Relaxed structures from a DFT study of Li on Ga's site next to Sn on Ga's site in Ga2O3 (C2/m)

They can include metastable forms and reference structures, such as a clean host or a free molecule. Learned potentials proposed many of the starting structures, and made any amorphous part.

A periodic cell (Ga66LiO102Sn, net moment 1 μB), relaxed in HSEsol:
170
Lattice="-3.3306 -4.5281 -11.1936 -1.3762 -12.0749 5.5968 -10.7897 6.0374 -5.5968" pbc="T T T"
Ga -13.431 -1.51 -15.137
Ga -13.431 1.504 -15.143
O -12.959 -4.528 -13.384
O -12.949 -1.513 -13.384
O -12.967 1.506 -13.384
Ga -10.116 -3.021 -12.846
Ga -10.109 -0.001 -12.845
O -9.12 -4.525 -12.553
O -9.129 -1.514 -12.551
Ga -13.305 -6.036 -12.233
Ga -13.318 -3.017 -12.234
Ga -13.305 -0.005 -12.236
O -11.436 -6.038 -11.558
O -11.44 -3.022 -11.552
O -11.436 -0.001 -11.552
O -5.352 -4.525 -11.547
O -13.478 -7.554 -10.852
O -7.388 -6.041 -10.857
O -13.483 -4.529 -10.848
O -7.391 -3.024 -10.843
O -13.48 -1.509 -10.844
Ga -11.629 -10.576 -10.155
Ga -11.619 -7.554 -10.158
Ga -11.613 -4.529 -10.166
Ga -5.507 -3.016 -10.161
Ga -11.617 -1.502 -10.166
Ga -11.606 1.513 -10.156
Ga -5.527 -6.042 -10.143
O -9.717 -7.545 -9.853
O -3.629 -6.042 -9.83
O -9.718 -4.529 -9.825
O -9.725 -1.502 -9.835
O -9.719 1.507 -9.832
Ga -8.769 -9.067 -9.676
Ga -8.713 -6.043 -9.56
Ga -8.741 -3.009 -9.59
Ga -8.739 0.004 -9.537
O -11.962 -12.083 -9.003
O -11.965 -9.07 -9.018
O -5.869 -7.557 -8.993
O -11.981 -6.038 -9.034
O -5.841 -4.516 -9.01
O -11.971 -3.013 -9.024
O -5.853 -1.516 -9
O -11.958 0.001 -9.005
O -11.954 3.023 -9.006
O -8.246 -9.148 -7.872
O -8.136 -6.013 -7.869
O -8.274 -12.08 -7.757
O -8.274 -2.949 -7.817
O -8.266 0.02 -7.781
Ga -11.518 -6.109 -7.271
Ga -5.341 -4.523 -7.263
Ga -11.548 -2.998 -7.263
Ga -5.406 -13.584 -7.242
Ga -5.382 -10.567 -7.238
Ga -11.478 -9.04 -7.249
Ga -5.44 -7.539 -7.208
Ga -5.394 -1.506 -7.24
Ga -11.495 0.004 -7.244
Ga -11.485 3.021 -7.248
O -4.406 -12.082 -6.974
O -10.491 -10.564 -6.985
O -4.414 -9.05 -6.973
O -10.497 -7.562 -7.018
O -4.402 -6.045 -6.969
O -10.587 -4.536 -6.996
O -4.391 -3.003 -6.959
O -10.517 -1.515 -6.959
O -10.507 1.508 -6.955
O -10.505 4.529 -6.956
Ga -8.604 -13.599 -6.632
Li -8.595 -7.522 -6.55
Sn -8.605 -4.57 -6.637
Ga -2.499 -3.017 -6.636
Ga -8.616 -1.457 -6.625
Ga -8.608 1.531 -6.636
Ga -8.632 -10.616 -6.525
O -6.723 -10.586 -5.971
O -6.731 -1.506 -5.953
O -6.73 1.509 -5.954
O -6.727 -13.589 -5.946
O -12.811 -9.067 -5.95
O -6.66 -7.547 -5.862
O -12.817 -6.037 -5.947
O -6.658 -4.482 -5.95
O -8.771 -12.119 -5.214
O -8.752 -9.189 -5.214
O -2.682 -4.53 -5.247
O -8.777 -2.983 -5.233
O -2.672 -1.504 -5.246
O -8.771 0.003 -5.24
O -8.775 3.014 -5.241
O -8.744 -5.95 -5.149
Ga -6.913 -9.038 -4.587
Ga -12.964 -7.547 -4.563
Ga -6.887 0.006 -4.563
Ga -6.899 3.018 -4.559
Ga -6.879 -12.079 -4.544
Ga -6.881 -6.094 -4.537
Ga -6.852 -3.003 -4.536
O -4.989 -15.093 -4.237
O -4.983 -12.084 -4.239
O -4.999 -9.069 -4.212
O -11.072 -7.551 -4.238
O -4.985 -6.035 -4.204
O -11.087 -4.519 -4.249
O -4.969 -3.006 -4.229
O -11.099 -1.496 -4.229
O -4.994 0.002 -4.233
O -11.083 1.508 -4.234
Ga -10.077 -9.063 -3.972
Ga -4.019 -7.558 -3.951
Ga -3.989 -1.497 -3.953
Ga -4 -13.589 -3.946
Ga -4.01 -10.569 -3.941
Ga -10.108 -6.036 -3.933
Ga -4 -4.528 -3.949
Ga -10.123 -3.007 -3.935
Ga -10.096 0.004 -3.945
O -7.206 -10.576 -3.41
O -7.269 -7.563 -3.37
O -7.196 -4.52 -3.42
O -7.231 -1.503 -3.409
O -7.242 1.506 -3.413
O -3.529 -13.581 -2.189
O -3.546 -10.565 -2.179
O -9.651 -9.052 -2.192
O -3.546 -7.554 -2.184
O -9.644 -6.033 -2.176
O -3.533 -4.526 -2.189
O -9.626 -3.019 -2.191
O -3.532 -1.502 -2.194
O -3.545 1.506 -2.188
Ga -6.772 -10.565 -1.651
Ga -6.777 -4.526 -1.658
Ga -6.779 -7.548 -1.626
Ga -6.771 -1.508 -1.645
O -5.786 -12.074 -1.353
O -5.791 -6.034 -1.35
O -11.877 -4.526 -1.371
O -5.783 -3.018 -1.364
O -5.795 -9.056 -1.335
Ga -3.892 -6.041 -1.053
Ga -3.882 -3.011 -1.057
Ga -3.891 -12.076 -1.034
Ga -3.909 -9.057 -1.029
Ga -9.986 -7.548 -1.044
Ga -9.983 -4.527 -1.036
Ga -3.889 -0.003 -1.041
O -8.104 -4.53 -0.363
O -2.02 -3.02 -0.351
O -2.042 -9.044 -0.345
O -8.118 -7.553 -0.347
O -2.028 -6.036 -0.345
O -4.055 -4.525 0.331
O -4.063 -10.562 0.362
O -4.074 -7.536 0.37
O -10.155 -6.043 0.352
Ga -2.195 -10.565 1.039
Ga -2.21 -7.536 1.046
Ga -2.183 -4.519 1.042
O -6.401 -6.057 1.348
O -6.381 -9.054 1.377
Ga -5.392 -10.561 1.65
Ga -5.393 -7.547 1.675
O -2.527 -12.075 2.187
O -2.54 -9.05 2.191
O -2.575 -6.015 2.203
Ga -2.073 -12.074 3.949

A periodic cell (Ga66LiO102Sn, charge -1), relaxed in HSEsol:
170
Lattice="-3.3306 -4.5281 -11.1936 -1.3762 -12.0749 5.5968 -10.7897 6.0374 -5.5968" pbc="T T T"
Ga -13.417 1.507 -15.144
O -12.968 -4.53 -13.388
O -12.958 -1.519 -13.386
O -12.973 1.502 -13.38
Ga -10.121 -3.018 -12.847
Ga -10.108 0.006 -12.841
O -9.125 -4.522 -12.556
O -9.135 -1.514 -12.554
Ga -13.314 -6.038 -12.234
Ga -13.34 -3.02 -12.238
Ga -13.32 -0.012 -12.236
O -11.438 -6.035 -11.563
O -5.347 -4.522 -11.55
O -11.449 -3.024 -11.557
O -11.446 -0.007 -11.554
O -13.469 -7.553 -10.851
O -7.386 -6.031 -10.858
O -13.49 -4.527 -10.85
O -7.391 -3.027 -10.842
O -13.489 -1.514 -10.845
Ga -11.593 -7.56 -10.154
Ga -11.617 -4.53 -10.174
Ga -5.501 -3.009 -10.166
Ga -11.618 -1.503 -10.174
Ga -11.605 1.511 -10.163
Ga -11.601 -10.568 -10.148
Ga -5.517 -6.035 -10.15
O -9.701 -7.565 -9.858
O -3.615 -6.034 -9.839
O -9.722 -4.532 -9.83
O -9.725 -1.502 -9.838
O -9.727 1.502 -9.818
Ga -8.722 -6.056 -9.57
Ga -8.742 -3.013 -9.593
Ga -8.721 0.005 -9.562
Ga -8.701 -9.069 -9.503
O -11.963 -12.079 -9.001
O -11.966 -9.067 -9.012
O -5.838 -7.541 -9.011
O -11.985 -6.035 -9.041
O -5.828 -4.509 -9.014
O -11.972 -3.012 -9.028
O -5.85 -1.513 -9.004
O -11.967 -0.001 -9.013
O -11.962 3.019 -9.007
O -8.121 -6.01 -7.885
O -8.258 -12.092 -7.773
O -8.116 -9.17 -7.833
O -8.277 -2.957 -7.819
O -8.267 0.017 -7.792
Ga -11.538 -6.096 -7.273
Ga -5.337 -4.529 -7.265
Ga -11.542 -2.994 -7.269
Ga -11.496 0.006 -7.256
Ga -11.487 3.02 -7.25
Ga -5.401 -13.584 -7.242
Ga -5.418 -10.565 -7.249
Ga -11.452 -9.033 -7.246
Ga -5.48 -7.552 -7.218
Ga -5.392 -1.509 -7.246
O -4.412 -12.077 -6.973
O -10.502 -10.569 -6.966
O -4.434 -9.053 -6.979
O -10.527 -7.531 -6.993
O -4.415 -6.059 -6.973
O -10.588 -4.533 -7
O -4.388 -3.005 -6.96
O -10.513 -1.512 -6.972
O -10.506 1.508 -6.963
O -10.502 4.527 -6.957
Li -8.579 -7.643 -6.7
Ga -8.607 -13.574 -6.627
Ga -8.588 -10.515 -6.644
Sn -8.604 -4.588 -6.64
Ga -2.496 -3.019 -6.635
Ga -8.613 -1.46 -6.634
Ga -8.608 1.527 -6.642
O -6.656 -4.479 -5.954
O -6.73 -1.506 -5.959
O -6.731 1.506 -5.952
O -6.72 -13.603 -5.949
O -6.699 -10.614 -5.933
O -12.811 -9.068 -5.95
O -12.83 -6.027 -5.941
O -6.657 -7.537 -5.841
O -8.765 -12.12 -5.234
O -8.747 -9.198 -5.191
O -2.688 -4.532 -5.246
O -8.769 -2.99 -5.238
O -2.675 -1.505 -5.242
O -8.772 0.001 -5.246
O -8.774 3.014 -5.239
O -8.74 -5.936 -5.137
Ga -6.89 -12.067 -4.56
Ga -6.925 -9.043 -4.586
Ga -12.964 -7.554 -4.564
Ga -6.888 0.007 -4.567
Ga -6.901 3.023 -4.555
Ga -6.886 -6.099 -4.531
Ga -6.851 -3.01 -4.539
O -11.085 -4.531 -4.251
O -11.075 -1.517 -4.254
O -11.08 1.507 -4.251
O -4.978 -15.091 -4.236
O -4.984 -12.09 -4.225
O -5.004 -9.066 -4.202
O -11.079 -7.561 -4.222
O -4.985 -6.029 -4.202
O -4.968 -3.002 -4.234
O -4.995 0.006 -4.228
Ga -10.073 -9.073 -3.972
Ga -10.107 -0.001 -3.952
Ga -3.99 -13.587 -3.944
Ga -4.021 -10.569 -3.942
Ga -4.026 -7.555 -3.947
Ga -10.106 -6.05 -3.936
Ga -4.001 -4.524 -3.94
Ga -10.109 -3.025 -3.938
Ga -3.989 -1.493 -3.945
Ga -10.106 3.017 -3.947
O -7.207 -10.58 -3.395
O -7.271 -7.563 -3.359
O -7.185 -4.518 -3.41
O -7.233 -1.502 -3.415
O -7.245 1.506 -3.415
O -3.528 -13.579 -2.183
O -3.549 -10.565 -2.178
O -9.651 -9.053 -2.188
O -3.549 -7.549 -2.182
O -9.645 -6.037 -2.176
O -3.539 -4.522 -2.182
O -9.626 -3.022 -2.192
O -3.538 -1.502 -2.187
O -3.552 1.512 -2.183
Ga -6.775 -1.505 -1.651
Ga -6.771 -10.567 -1.645
Ga -6.776 -7.55 -1.622
Ga -6.762 -4.525 -1.642
O -5.787 -6.04 -1.356
O -11.87 -4.528 -1.37
O -5.782 -3.008 -1.372
O -5.787 -12.078 -1.342
O -5.794 -9.059 -1.329
Ga -3.897 -12.073 -1.029
Ga -3.908 -9.052 -1.029
Ga -9.981 -7.549 -1.04
Ga -3.895 -6.033 -1.03
Ga -9.974 -4.53 -1.033
Ga -3.888 -3.016 -1.031
Ga -3.891 0.002 -1.039
O -2.036 -9.049 -0.352
O -2.023 -6.042 -0.362
O -8.103 -4.529 -0.366
O -2.017 -3.014 -0.356
O -8.114 -7.554 -0.344
O -4.059 -4.524 0.349
O -4.067 -10.559 0.367
O -4.066 -7.544 0.367
O -10.142 -6.041 0.354
Ga -2.195 -10.572 1.041
Ga -2.19 -7.55 1.035
Ga -2.196 -4.526 1.048
O -6.385 -6.039 1.342
O -6.384 -9.047 1.374
Ga -5.396 -10.552 1.656
Ga -5.394 -7.534 1.668
O -2.528 -12.081 2.19
O -2.524 -9.061 2.187
O -2.492 -6.053 2.172
Ga -2.067 -12.075 3.95
